Simulation summary

1. Mn3Fe3Si2 [P-6m2, no. 187]: GGA-PBEsol ΔHf -0.3 eV per atom
2. MgSn2O4 [Imma, no. 74]: LDA ΔHf -2.1 eV per atom